Mn$_{2}$Co$_{4}$SnPb [P4/mmm, No. 123] by WC (remark: doubtful: it includes the strain energy of another functional's geometry) → mixing energy relative to MnCo$_{2}$Sn and MnCo$_{2}$Pb in the Fm-3m structure 1.004 meV atom⁻¹